Simulation summary

BaAg₂ZrS₄ (space group I222) / r2SCAN+SOC / intrinsic carrier concentration at 600 K: 1.4e+15 cm^-3 / intrinsic carrier concentration at 900 K: 1e+17 cm^-3
CaTi2SnO6 (space group Amm2) / r2SCAN+SOC / intrinsic carrier concentration at 900 K: 1.6e+15 cm^-3
CuGaTeS (space group Cc) / HSE06+SOC / intrinsic carrier concentration at 900 K: 1.5e+15 cm^-3
SnGeSi2 (space group I-42d) / HSE06+SOC / intrinsic carrier concentration at 600 K: 2.8e+15 cm^-3 / intrinsic carrier concentration at 900 K: 1.5e+17 cm^-3
LiSrSb (space group Pnma) / r2SCAN+SOC (remark: The undoped crystal's own electrons and holes change the coefficient by 10 μV/K or more up to 10¹⁸ per cm³ at 900 K, and the second set's often at heavier doping and lower temperature too. Those values hang on the gap, and on giving electrons and holes the same relaxation time. r2SCAN usually makes a gap too narrow. HSE06 gives these bands a gap of 1.01 eV) / intrinsic carrier concentration at 600 K: 5.8e+15 cm^-3 / intrinsic carrier concentration at 900 K: 2.2e+17 cm^-3
Pt₅InP (space group P4/mmm) / r2SCAN+SOC (remark: The undoped crystal's own electrons and holes change the coefficient by 10 μV/K or more up to 10²⁰ per cm³ at 300 K, up to 10²¹ at 600 K and up to 10²¹ at 900 K, and the second set's often at heavier doping and lower temperature too. Those values, of which some even have their sign reversed, hang on the overlap, and on giving electrons and holes the same relaxation time. r2SCAN can close a real gap. HSE06 gives these bands no gap) / intrinsic carrier concentration at room temperature: 1.6e+21 cm^-3 / intrinsic carrier concentration at 600 K: 1.7e+21 cm^-3 / intrinsic carrier concentration at 900 K: 1.8e+21 cm^-3
Sc₂Mo₃Si₄ (space group Pnma) / HSE06+SOC / intrinsic carrier concentration at room temperature: 9.1e+19 cm^-3 / intrinsic carrier concentration at 600 K: 2.7e+20 cm^-3 / intrinsic carrier concentration at 900 K: 5.2e+20 cm^-3
YWB₄ (space group Pbam) / r2SCAN+SOC (remark: The undoped crystal's own electrons and holes change the coefficient by 10 μV/K or more up to 10¹⁸ per cm³ at 300 K, up to 10¹⁹ at 600 K and up to 10²⁰ at 900 K, and the second set's often at heavier doping and lower temperature too. Those values, of which some even have their sign reversed, hang on the gap, and on giving electrons and holes the same relaxation time. r2SCAN usually makes a gap too narrow. HSE06 gives these bands a gap of 0.44 eV) / intrinsic carrier concentration at room temperature: 1.7e+17 cm^-3 / intrinsic carrier concentration at 600 K: 9.8e+18 cm^-3 / intrinsic carrier concentration at 900 K: 5.7e+19 cm^-3
Ru2VGa (space group Fm-3m) / r2SCAN+SOC (remark: The undoped crystal's own electrons and holes change the coefficient by 10 μV/K or more up to 10²¹ per cm³ at 300 K, up to 10²¹ at 600 K and up to 10²¹ at 900 K, and the second set's often at heavier doping and lower temperature too. Those values hang on the overlap, and on giving electrons and holes the same relaxation time. HSE06 gives these bands no gap) / intrinsic carrier concentration at room temperature: 9.2e+20 cm^-3 / intrinsic carrier concentration at 600 K: 9.7e+20 cm^-3 / intrinsic carrier concentration at 900 K: 1.1e+21 cm^-3
grumiplucite (Bi2HgS4) (space group C2/m) / HSE06+SOC / intrinsic carrier concentration at 900 K: 1.9e+16 cm^-3
Ba₃Zr₂S₇ (space group I4/mmm) / r2SCAN+SOC (remark: The undoped crystal's own electrons and holes change the coefficient by 10 μV/K or more up to 10¹⁸ per cm³ at 600 K and up to 10¹⁹ at 900 K, and the second set's often at heavier doping and lower temperature too. Those values, of which some even have their sign reversed, hang on the gap, and on giving electrons and holes the same relaxation time. r2SCAN usually makes a gap too narrow. HSE06 gives these bands a gap of 1.24 eV) / intrinsic carrier concentration at 600 K: 5e+16 cm^-3 / intrinsic carrier concentration at 900 K: 1.3e+18 cm^-3
SrAl2Sb2 (space group R-3m) / HSE06+SOC / intrinsic carrier concentration at room temperature: 3e+16 cm^-3 / intrinsic carrier concentration at 600 K: 1.4e+18 cm^-3 / intrinsic carrier concentration at 900 K: 6.6e+18 cm^-3
rhombohedral CaC₆ / r2SCAN+SOC (remark: The undoped crystal's own electrons and holes change the coefficient by 10 μV/K or more up to 10²¹ per cm³ at 300 K, up to 10²¹ at 600 K and up to 10²¹ at 900 K, and the second set's often at heavier doping and lower temperature too. Those values, of which some even have their sign reversed, hang on the overlap, and on giving electrons and holes the same relaxation time. r2SCAN can close a real gap. HSE06 gives these bands no gap) / intrinsic carrier concentration at room temperature: 7.9e+21 cm^-3 / intrinsic carrier concentration at 600 K: 8e+21 cm^-3 / intrinsic carrier concentration at 900 K: 8e+21 cm^-3
K2Pt (space group Fm-3m) / r2SCAN+SOC (remark: The undoped crystal's own electrons and holes change the coefficient by 10 μV/K or more up to 10¹⁸ per cm³ at 600 K and up to 10²⁰ at 900 K, and the second set's often at heavier doping and lower temperature too. Those values, of which some even have their sign reversed, hang on the gap, and on giving electrons and holes the same relaxation time. HSE06 gives these bands a gap of 1.79 eV; The holes are so heavy that they may hop rather than move in bands, which the calculation assumes) / intrinsic carrier concentration at 900 K: 1.2e+18 cm^-3
CaCuN (space group P4₂/mmc) / r2SCAN+SOC (remark: The undoped crystal's own electrons and holes change the coefficient by 10 μV/K or more up to 10¹⁹ per cm³ at 600 K and up to 10²⁰ at 900 K, and the second set's often at heavier doping and lower temperature too. Those values, of which some even have their sign reversed, hang on the gap, and on giving electrons and holes the same relaxation time. r2SCAN usually makes a gap too narrow. HSE06 gives these bands a gap of 1.36 eV) / intrinsic carrier concentration at room temperature: 5.1e+15 cm^-3 / intrinsic carrier concentration at 600 K: 2.3e+18 cm^-3 / intrinsic carrier concentration at 900 K: 2.2e+19 cm^-3
Hf₃PN₆ (space group Cmc2₁) / HSE06+SOC / intrinsic carrier concentration at room temperature: 4.2e+21 cm^-3 / intrinsic carrier concentration at 600 K: 4.2e+21 cm^-3 / intrinsic carrier concentration at 900 K: 4.2e+21 cm^-3
CaYCuTe₃ (space group P2₁/m) / r2SCAN+SOC (remark: The undoped crystal's own electrons and holes change the coefficient by 10 μV/K or more up to 10¹⁸ per cm³ at 600 K and up to 10¹⁹ at 900 K, and the second set's often at heavier doping and lower temperature too. Those values, of which some even have their sign reversed, hang on the gap, and on giving electrons and holes the same relaxation time. r2SCAN usually makes a gap too narrow. HSE06 gives these bands a gap of 0.91 eV) / intrinsic carrier concentration at room temperature: 9.2e+14 cm^-3 / intrinsic carrier concentration at 600 K: 4e+17 cm^-3 / intrinsic carrier concentration at 900 K: 3.9e+18 cm^-3
Hf₂ZrNiPd₃As₄ (space group Pm) / r2SCAN+SOC (remark: The undoped crystal's own electrons and holes change the coefficient by 10 μV/K or more up to 10²⁰ per cm³ at 300 K, up to 10²¹ at 600 K and up to 10²¹ at 900 K, and the second set's often at heavier doping and lower temperature too. Those values, of which some even have their sign reversed, hang on the overlap, and on giving electrons and holes the same relaxation time. r2SCAN can close a real gap. HSE06 gives these bands no gap) / intrinsic carrier concentration at room temperature: 2.1e+20 cm^-3 / intrinsic carrier concentration at 600 K: 2.9e+20 cm^-3 / intrinsic carrier concentration at 900 K: 4.1e+20 cm^-3
Cu₂HgGeSe₂S₂ (space group C2) / HSE06+SOC / intrinsic carrier concentration at 600 K: 9.5e+15 cm^-3 / intrinsic carrier concentration at 900 K: 2.4e+17 cm^-3
chalcopyrite ZnGeSb₂ / r2SCAN+SOC (remark: The undoped crystal's own electrons and holes change the coefficient by 10 μV/K or more up to 10¹⁸ per cm³ at 300 K, up to 10¹⁹ at 600 K and up to 10²⁰ at 900 K, and the second set's often at heavier doping and lower temperature too. Those values, of which some even have their sign reversed, hang on the gap, and on giving electrons and holes the same relaxation time. r2SCAN usually makes a gap too narrow. HSE06 gives these bands a gap of 0.47 eV) / intrinsic carrier concentration at room temperature: 3.6e+17 cm^-3 / intrinsic carrier concentration at 600 K: 4.6e+18 cm^-3 / intrinsic carrier concentration at 900 K: 1.6e+19 cm^-3
antiperovskite rubidium auride oxide (space group Pm3̄m) / HSE06+SOC / intrinsic carrier concentration at 600 K: 2.8e+16 cm^-3 / intrinsic carrier concentration at 900 K: 1.1e+18 cm^-3
Ga₃PTe₃ (space group Cm) / r2SCAN+SOC (remark: The undoped crystal's own electrons and holes change the coefficient by 10 μV/K or more up to 10¹⁹ per cm³ at 300 K, up to 10²⁰ at 600 K and up to 10²⁰ at 900 K, and the second set's often at heavier doping and lower temperature too. Those values, of which some even have their sign reversed, hang on the gap, and on giving electrons and holes the same relaxation time. r2SCAN usually makes a gap too narrow. HSE06 gives these bands a gap of 0.38 eV) / intrinsic carrier concentration at room temperature: 2e+18 cm^-3 / intrinsic carrier concentration at 600 K: 1.4e+19 cm^-3 / intrinsic carrier concentration at 900 K: 4e+19 cm^-3
potassium cuprate(III) (space group Cmcm) / r2SCAN+SOC (remark: The undoped crystal's own electrons and holes change the coefficient by 10 μV/K or more up to 10¹⁸ per cm³ at 900 K, and the second set's often at heavier doping and lower temperature too. Those values hang on the gap, and on giving electrons and holes the same relaxation time. r2SCAN usually makes a gap too narrow. HSE06 gives these bands a gap of 2.97 eV) / intrinsic carrier concentration at 600 K: 4.6e+15 cm^-3 / intrinsic carrier concentration at 900 K: 5.3e+17 cm^-3
LaGaOSe₂ (space group Pca2₁) / r2SCAN+SOC / intrinsic carrier concentration at 900 K: 6.5e+14 cm^-3
ordered HgTe₀.₈Se₀.₂ (space group R3m) / r2SCAN+SOC (remark: The undoped crystal's own electrons and holes change the coefficient by 10 μV/K or more up to 10¹⁹ per cm³ at 300 K, up to 10²⁰ at 600 K and up to 10²⁰ at 900 K, and the second set's often at heavier doping and lower temperature too. Those values, of which some even have their sign reversed, hang on the overlap, and on giving electrons and holes the same relaxation time. r2SCAN can close a real gap. HSE06 gives these bands a gap of 0.01 eV) / intrinsic carrier concentration at room temperature: 4.9e+18 cm^-3 / intrinsic carrier concentration at 600 K: 1.7e+19 cm^-3 / intrinsic carrier concentration at 900 K: 3.4e+19 cm^-3
Ag5(PO4)Te (space group P4/nmm) / HSE06+SOC / intrinsic carrier concentration at 900 K: 1.3e+16 cm^-3
yttrium sesquichloride (space group C2/m) / HSE06+SOC / intrinsic carrier concentration at 600 K: 6e+15 cm^-3 / intrinsic carrier concentration at 900 K: 5.5e+17 cm^-3
YbIn2Se4 (space group Cccm) / r2SCAN+SOC (remark: The undoped crystal's own electrons and holes change the coefficient by 10 μV/K or more up to 10²¹ per cm³ at 300 K, up to 10²¹ at 600 K and up to 10²¹ at 900 K, and the second set's often at heavier doping and lower temperature too. Those values, of which some even have their sign reversed, hang on the overlap, and on giving electrons and holes the same relaxation time. r2SCAN can close a real gap. HSE06 gives these bands a gap of 0.88 eV; The holes are so heavy that they may hop rather than move in bands, which the calculation assumes) / intrinsic carrier concentration at room temperature: 5.5e+20 cm^-3 / intrinsic carrier concentration at 600 K: 1.2e+21 cm^-3 / intrinsic carrier concentration at 900 K: 1.8e+21 cm^-3
TaMnFeGe (space group F4̄3m) / r2SCAN+SOC (remark: The undoped crystal's own electrons and holes change the coefficient by 10 μV/K or more up to 10¹⁸ per cm³ at 600 K and up to 10¹⁹ at 900 K, and the second set's often at heavier doping and lower temperature too. Those values hang on the gap, and on giving electrons and holes the same relaxation time. HSE06 gives these bands a gap of 1.21 eV) / intrinsic carrier concentration at room temperature: 7.5e+14 cm^-3 / intrinsic carrier concentration at 600 K: 8.1e+17 cm^-3 / intrinsic carrier concentration at 900 K: 1.5e+19 cm^-3
TiRuRhGa (space group F4̄3m) / r2SCAN+SOC (remark: The undoped crystal's own electrons and holes change the coefficient by 10 μV/K or more up to 10²⁰ per cm³ at 300 K, up to 10²⁰ at 600 K and up to 10²⁰ at 900 K, and the second set's often at heavier doping and lower temperature too. Those values, of which some even have their sign reversed, hang on the overlap, and on giving electrons and holes the same relaxation time. HSE06 gives these bands a gap of 0.09 eV) / intrinsic carrier concentration at room temperature: 1.4e+20 cm^-3 / intrinsic carrier concentration at 600 K: 2e+20 cm^-3 / intrinsic carrier concentration at 900 K: 2.9e+20 cm^-3
AsSeS (space group C2/m) / r2SCAN+SOC (remark: The undoped crystal's own electrons and holes change the coefficient by 10 μV/K or more up to 10¹⁹ per cm³ at 600 K and up to 10²⁰ at 900 K, and the second set's often at heavier doping and lower temperature too. Those values, of which some even have their sign reversed, hang on the gap, and on giving electrons and holes the same relaxation time. r2SCAN usually makes a gap too narrow. HSE06 gives these bands a gap of 0.69 eV) / intrinsic carrier concentration at room temperature: 4e+16 cm^-3 / intrinsic carrier concentration at 600 K: 3.5e+18 cm^-3 / intrinsic carrier concentration at 900 K: 2.1e+19 cm^-3
Th3P4-type Th₃Sb₄ / r2SCAN+SOC (remark: The undoped crystal's own electrons and holes change the coefficient by 10 μV/K or more up to 10¹⁹ per cm³ at 300 K, up to 10²⁰ at 600 K and up to 10²⁰ at 900 K, and the second set's often at heavier doping and lower temperature too. Those values hang on the gap, and on giving electrons and holes the same relaxation time. r2SCAN usually makes a gap too narrow. HSE06 gives these bands a gap of 0.07 eV) / intrinsic carrier concentration at room temperature: 2.7e+18 cm^-3 / intrinsic carrier concentration at 600 K: 2.3e+19 cm^-3 / intrinsic carrier concentration at 900 K: 6.9e+19 cm^-3